Calculated properties

## SiMe3(NMe2) adsorbed on bare AlN(10-10), molecularly adsorbed at 1.08 per nm²
RPBE-D3//r2SCAN+rVV10 results
remark: not checked against measurements; at best metastable, as a reacted form is lower in r2SCAN+rVV10
adsorption energy, defined as E(adsorbate/surface) − E(surface) − E(free adsorbate): -1.80 eV

## CH3CH(CH3)N adsorbed on Si-terminated NiSi2(111)
rev-vdW-DF2 results
d_min(N–Si), adsorbate N to surface Si: 1.88 angstrom
d_min(N–Ni), adsorbate N to surface Ni: 2.12 angstrom
length of the longest C-C bond within the adsorbed species: 1.53 angstrom
d_C–N of the adsorbed species: 1.50 angstrom

## β-Si3N4(0001) with 6.0 NH2 and 6.0 NH per nm², reaction Hf-N-H* + WF6 → Hf-N-WF5* + HF (next cycle's ligand exchange; following N-H* + HfCl4 → N-HfCl3* + HCl and then N-HfCl3* + NH3 → N-HfCl2(NH2)* + HCl and then N-HfCl2(NH2)* + NH3 → N-HfCl(NH2)2* + HCl and then N-HfCl(NH2)2* + NH3 → N-Hf(NH2)3* + HCl; the grafted Hf is bonded to one N and two NH2 of the surface), 1.50 nm² cell
HSE06-D3(BJ)//r2SCAN+rVV10 results
remark: r2SCAN+rVV10 missed its lab check on barriers; other bonds change too
barrier height with respect to an intermediate: 0.94 eV
ΔE_TS with reactants at infinite separation as reference: -1.53 eV
reverse activation energy from an intermediate: 0.96 eV

## OH-terminated α-cristobalite SiO2(101), 4.9 single SiOH/nm², reaction O-H* + WCl5 → O-WCl4* + HCl (first ligand exchange), periodic surface cell, 1.63 nm²
HSE06-D3(BJ)//r2SCAN+rVV10 results
remark: not checked against measurements
E(separated products) − E(separated reactants): -0.85 eV
energy of reaction from isolated reactants to adsorbed products, before any product desorbs: -1.31 eV
desorption energy of the volatile product: 0.47 eV

## low-density a-InGaZnO4 model with ρ = 5.53 g·cm⁻³, In atom (with a share of the trapped electrons; neighbours O at 2.15, 2.22, 2.32 and 2.33 Å; nearest metal In at 2.92 Å; 2.92 Å from the defect) at interstitial H (charge -1; as a hydroxyl; nearest metals In at 2.5 Å, In at 2.7 Å, Zn at 2.7 Å, In at 2.7 Å and In at 2.9 Å)
DFT-r2SCAN results
remark: such values missed their lab check, which had only other elements; a learned potential made the glass; metals trap two of the electrons, and in HSE06 such forms are almost never as stable as charge +1; includes a lasting rearrangement of the glass
¹¹⁵In quadrupole coupling C_Q (eQV_zz/h): -268 MHz
asymmetry parameter of the nuclear quadrupole interaction: 0.25

## Ru(tmm)(CO)3 adsorbed on Al-terminated RuAl(100) precovered with 1.9 tmm per nm², 1.61 nm² cell, tmm: trimethylenemethane
rev-vdW-DF2 results
Bader net charge Q_ads: -1.69 e
ΔΦ_ads: 0.34 eV
highest unscaled harmonic adsorbate frequency ω_max: 3128 cm^-1

## dissociation of SiF3CH3* into SiF2CH3* and F* on Si-terminated hexagonal MoSi2(10-11)
rev-vdW-DF2 results
remark: this method missed its lab check
forward barrier E_a,fwd, referenced to the adsorbed reactant: 1.14 eV
transition-state energy relative to the gas-phase reactant: 0.82 eV

## 2×1-reconstructed Si(001), otherwise H-terminated, reaction PH2* + H* → PH* + H2(g) (elimination from an adsorbed fragment; the group's H leaves with the other site's H, and its P atom bonds to that site) at neighbouring atoms of two dimers in one row (Si-PH2 and Si-H), periodic surface cell, 2.36 nm²
HSE06-D3(BJ)//r2SCAN+rVV10 results
remark: not checked against measurements
energy change of reaction, final state = separated products: 1.68 eV
energy of reaction to the adsorbed products (desorption not included): 1.60 eV
desorption energy of the volatile product: 0.08 eV

## elementary step CH2C* + O* → CHC* + OH* on W(110)
optB88-vdW//rev-vdW-DF2 results
remark: not checked against measurements
reaction energy at infinite separation of the adsorbed species: 0.22 eV

## interstitial H in amorphous Ga-Zn oxide (Ga:Zn = 2:1), 168-atom sample no. 4, Fermi level at the conduction band minimum, against ½H2
HISS results
remark: a learned potential made the glass; the activation energy is too high, to judge by measurements
E_form,min + E_mig (long-range), charge +1: 1.40 eV

## gaseous [GaBr3]2, name: gallium tribromide dimer
ωB97M-V//ωB97X-D3(BJ) results
Br 4p weight in the hole orbital created by vertical ionization: 99 %
root-mean-square (RMS) radius of the orbital from which the electron is removed in vertical ionization: 2.4 angstrom

## HfO2:(Al,Ta) in the polar Pca2₁ phase, on 6.25% and 6.25% of cation sites respectively, cell and ions relaxed to zero stress, single Hf28Al2Ta2O64 SQS cell
r2SCAN+rVV10 results
remark: not checked against measurements
average ion-clamped dielectric constant ε_∞: 4.72

## NO on clean Ni(111), molecularly adsorbed at 1.20 per nm²
rev-vdW-DF2 results
remark: the same calculation in r2SCAN+rVV10 missed its lab check
adsorption energy, defined as E(adsorbate/surface) − E(surface) − E(free adsorbate): -2.66 eV

## bond-breaking step HCOO* → CO2* + H* on fluorine-precovered iridium (111), 13.6 F nm⁻², cell cross-section 1.03 nm^2
optB88-vdW//rev-vdW-DF2 results
remark: not checked against measurements
reaction energy at infinite separation of the adsorbed species: 0.31 eV

## amorphous HfO2 with 6.7×10¹⁴ OH/cm², (cyclopentadienyl)tris(dimethylamido)hafnium adsorbed on a full inhibitor layer of HCOOH (bound by HCOOH + OH* → CHO2* + H2O; 6.7 per nm²), simulation cell cross-section 1.19 nm²
transition-state theory on HSE06-D3(BJ)//r2SCAN+rVV10 results
remark: not checked against measurements; one patch of a glass that a learned potential made; with estimated vibrations
E_a(molecular desorption, 250 °C) in the Arrhenius rate law: 1.03 eV
base-10 logarithm of the rate constant for desorption of the intact molecule in s⁻¹ at 150 °C: 6.8
base-10 logarithm of the rate constant for desorption of the intact molecule in s⁻¹ at 250 °C: 9.2
base-10 logarithm of the rate constant for desorption of the intact molecule in s⁻¹ at 350 °C: 10.8

## amorphous Al2O3 with 7.2×10¹⁴ OH/cm², (ethylcyclopentadienyl)(pyrrolyl)ruthenium adsorbed, simulation cell cross-section 1.11 nm²
r2SCAN+rVV10 results
remark: not checked against measurements; one patch of a glass that a learned potential made; the slab has a lower form
energy of molecular adsorption, with negative values meaning bound: -1.97 eV

## SiO2 with an underlying Si3N4 layer, Si atom (bonded to 1 O at 1.61 Å, 2 N at 1.67 to 1.80 Å and 1 Cl at 2.02 Å; bonded to the added Cl; 0.8 Å into the amorphous Si3N4 from the interface) at a Si dangling bond (backed by two N and one O) with added Cl (charge 0; 0.1 Å into the amorphous SiO2 from the interface) in a stack
PBEsol ΔSCF on HSE06 geometries results
remark: atoms' shifts narrowly missed their lab check; one small model of the interface; the frozen core made Si's shifts 12% too large in test molecules
ΔBE(Si 2p) vs. the interior mean of defect-free amorphous Si3N4: 0.65 eV
Si 2p binding energy shift due to initial-state effects, relative to the line averaged over the interior of the amorphous Si3N4 before the defect is introduced: 0.43 eV
screening contribution to the Si 2p binding-energy shift with respect to the average inside the a-Si3N4 without the defect: 0.22 eV

## Pbcn Hf0.5Zr0.5O2 (101) slab in vacuum (12 cation layers), clean slab, Hf and Zr on alternating planes, indexed to a 4.9 × 5.7 × 5.2 Å bulk cell
r2SCAN on r2SCAN+rVV10 geometries results
remark: not checked against measurements
surface energy per unit area (mean of both faces): 1.59 J/m^2
energy with respect to the bulk monoclinic (P21/c) phase: 446.6 meV per cation
energy of the parent bulk crystal relative to the bulk monoclinic (P21/c) phase: 107.4 meV per cation
absolute vacuum-level difference between the two surfaces: 0.07 eV

## wurtzite GaN (space group P63mc), P on N's site, neutral, 1e20 defects/cm³, averaged over directions
HSE06 (partly with r2SCAN force constants) + T-matrix and Boltzmann transport results
remark: the same calculation in r2SCAN missed its lab check
lattice thermal conductivity κ_L at 300 K in the mass-only approximation for defect scattering: 231 W/m-K
lattice thermal conductivity at 300 K with defect scattering from force-constant changes only: 170 W/m-K

## gas-phase dissociation SnCl3(NMe2)⁺ → SnCl2(NMe2)⁺ + Cl
ωB97M-V//ωB97X-D3(BJ) results
remark: not checked against measurements
energy change on dissociation at 0 K: 3.01 eV

## non-crystalline In–Ga–Zn oxide with [In]:[Ga]:[Zn] = 1:1:2, O atom (bonded to 2 In and 2 Zn at 1.88 to 2.17 Å), non-defective cell, melt-quench realization 3
HSE06 on r2SCAN geometries results
remark: such values missed their lab check; a learned potential made the glass
¹⁷O quadrupolar coupling constant C_Q: -2.23 MHz

## fivefold-coordinated site on GaF3(01-12), reaction Ga* + 3 F* + Hacac(g) → Ga vacancy + GaF2(acac)(g) + HF(g) at a top Ga atom (originally bonded to 5 F), 2.01 nm^2 surface supercell
ωB97M-V//r2SCAN+rVV10 results
remark: r2SCAN+rVV10 missed its lab check on which materials etch
total reaction energy per atom removed: 3.44 eV

## lone rhodium adatom at an A step on Rh(111) whose edge has germanium in every second site
RPBE results
remark: the same calculation in r2SCAN+rVV10 missed its lab check on metal adatoms; the adatom is metastable, as it's lower once it enters or rearranges the surface; the added element's arrangement is assumed
adatom binding energy at the foot of the step, relative to the free atom (negative if bound): -4.648 eV

## intermediate complex in the ligand exchange RhCl(CO)2 + Al(CH3)3 → Rh(CH3)(CO)2 + Al(CH3)2Cl in the gas phase, on the singlet surface, new bonds made with the old ones still present
ωB97X-D3(BJ) results
Al-Cl bond distance (bond that forms during the reaction): 2.29 angstrom
aluminum-chlorine bond order from Mayer analysis for the bond that the reaction forms: 0.62